Formula & Case & Functional & Remark & Result \\
\hline
tantalum-doped c-SrTiO3 (Pm-3m) (Ta on 6.25% of Ti sites, 1.0×10²¹ Ta atoms per cm³) & periodic dopants in charge state q = 0, undoped lattice parameters from r2SCAN, w/o SOC & TASK on r2SCAN geometries & not checked against measurements; forms that distort the whole host were lower & EF − EC (rigid-band approximation, undoped host at the same electron concentration) 0.137 eV; density of states at EF with the host bands unperturbed and EF shifted to give the same electron concentration 1.5e+22 per eV per cm³ \\
hexagonal wurtzite CdS (P6₃mc) containing 2.8×10²⁰ Ga per cm³ on Cd sites, 1.39% of them & ordered doping with neutral centers, lattice parameters constrained to undoped r2SCAN+rVV10 values, excluding spin-orbit coupling & TASK on r2SCAN geometries & not checked against measurements & εF − εc for the undoped host with a jellium background at matched electron concentration 0.574 eV \\
Si3Ge (P-4m2) with P on 1.04% of the Si sites (3.8×10²⁰ cm⁻³) & ordered alloy, periodic array of neutral dopants, site beside 4 Si, at the undoped r2SCAN lattice, site symmetry -42m, no spin-orbit coupling & DFT-r2SCAN & not checked against measurements; another form is close in energy, and other methods may prefer it & EF − EC (rigid-band approximation, undoped host at the same electron concentration) 0.299 eV; density of states at EF with the host bands unperturbed and EF shifted to give the same electron concentration 3.1e+21 per eV per cm³ \\
Te-doped InGaZnO4 (R3m, 11.1% of In sites substituted, 1.4×10²¹ cm⁻³) & Ga/Zn layer-ordered crystal, periodic neutral dopants on Cs sites, pristine r2SCAN cell, no SOC & HSE06 on r2SCAN geometries & not checked against measurements; another form is close in energy, and other methods may prefer it & Fermi energy measured from the bottom of the conduction band 1.095 eV \\
Br-doped ZnTe (F-43m, 5.6×10²⁰ cm⁻³, 3.12% of Te sites substituted) & ordered doping with neutral centers, lattice parameters constrained to undoped r2SCAN+rVV10 values, excluding spin-orbit coupling & HSE06 on r2SCAN geometries & not checked against measurements; the sampled k-points may miss some valleys & εF − εc for the undoped host with a jellium background at matched electron concentration 0.612 eV \\
R3m InGaZnO4 with H substituted for 1% of the O atoms (4.9×10²⁰ cm⁻³) & separate Ga and Zn layers, neutral dopants (periodic supercell), site neighbored by 1 Ga and 3 Zn, pristine r2SCAN lattice, spin-orbit coupling excluded & TASK on r2SCAN geometries & not checked against measurements & Fermi energy measured from the bottom of the conduction band 0.661 eV \\
Te-doped GaP (F-43m, 7.7×10²⁰ cm⁻³, 3.12% of P sites substituted) & periodic dopants in charge state q = 0, undoped lattice parameters from r2SCAN, w/o SOC & HSE06 on r2SCAN geometries & not checked against measurements; the sampled k-points may miss some valleys & εF − εc for the undoped host with a jellium background at matched electron concentration 0.232 eV \\
MgZnO2 (Pmc21) with Zr on 6.25% of the Mg sites (1.3×10²¹ cm⁻³) & ordered alloy, periodic array of neutral dopants, at the undoped r2SCAN lattice, no spin-orbit coupling & DFT-r2SCAN & not checked against measurements & εF − εc for the undoped host with a jellium background at matched electron concentration 1.576 eV \\
InGaZnO4 (R3m) with Ta on 6.25% of the Zn sites (7.7×10²⁰ cm⁻³) & crystal with Ga and Zn in separate layers, periodic array of neutral dopants, at the undoped r2SCAN lattice, site symmetry m, no spin-orbit coupling & TASK on r2SCAN geometries & not checked against measurements & Fermi energy measured from the bottom of the conduction band 1.613 eV \\
Cl-doped ZnSe (F-43m, 3.4×10²⁰ cm⁻³, 1.56% of Se sites substituted) & periodic dopants in charge state q = 0, undoped lattice parameters from r2SCAN, w/o SOC & DFT-r2SCAN & not checked against measurements & EF − EC (rigid-band approximation, undoped host at the same electron concentration) 0.876 eV; density of states at EF with the host bands unperturbed and EF shifted to give the same electron concentration 8.8e+20 per eV per cm³ \\
ZnO (P63mc) with As on 6.25% of the Zn sites (2.6×10²¹ cm⁻³) & periodic array of neutral dopants, at the undoped r2SCAN lattice, site symmetry m, no spin-orbit coupling & LAK on r2SCAN geometries & not checked against measurements; the Fermi level is uncertain & Fermi energy measured from the bottom of the conduction band 1.213 eV \\
InAlP2, P-4m2 phase, with 6.25% of P replaced by Se (1.4 × 10^21 cm^-3) & ordered alloy, periodic dopants in charge state q = 0, undoped lattice parameters from r2SCAN, w/o SOC & LAK on r2SCAN geometries & not checked against measurements & EF − EC (rigid-band approximation, undoped host at the same electron concentration) 0.358 eV; density of states at EF with the host bands unperturbed and EF shifted to give the same electron concentration 7.4e+21 per eV per cm³ \\